WMoS2Se2 (space group P-6m2), neutral Se(i) center, 24 atoms per supercell
functional: PBE
computed ε(lowest unoccupied) − ε(highest occupied): 0.000 eV

C54 RuAl2, Rh(Ru) center, site fraction 1/8
functional: r²SCAN
computed ε(lowest unoccupied) − ε(highest occupied): 0.000 eV

HfSSe (space group P3m1)
functional: PBE+D3(BJ)
computed ε(lowest unoccupied) − ε(highest occupied): 0.196 eV
computed widest band gap in the vicinity of the Fermi level: 0.202 eV

InAl7N4P4 (space group Cm), Ge(Al) center (site 7 of 7), 14.3% Ge doping
functional: TPSS
computed ε(lowest unoccupied) − ε(highest occupied): 0.000 eV

W2SSe3 (space group P3m1), Bi substituting for W (next to 6 Se), 25% Bi
functional: GFN1-xTB (tight binding)
remark: doubtful: it relaxed to a cell whose proportions differ from the given one's by over 8%
computed ε(lowest unoccupied) − ε(highest occupied): 0.000 eV

MoSSe (space group Cm), Bi(Mo) center (next to 2 S and 4 Se), site fraction 1/8
functional: PBE+D3(BJ)
computed ε(lowest unoccupied) − ε(highest occupied): 0.000 eV

Bi2SbTe3 (space group P3m1)
functional: PBE+D3(BJ)
computed ε(lowest unoccupied) − ε(highest occupied): 0.170 eV

In5AlAs6 (space group Cm), neutral Al(i) center, 36 atoms per supercell
functional: PBEsol
computed ε(lowest unoccupied) − ε(highest occupied): 0.000 eV